Calculated properties

Bi<sub>2</sub>O<sub>2</sub>S (Pnnm), Zr substituting for Bi (Zr<sub>Bi</sub>) by a hydrogen-like model (on r2SCAN's band mass) (remark: a hydrogen-like estimate) → zirconium donor binding energy below the conduction band edge with the HSE06 hybrid functional 0.00 eV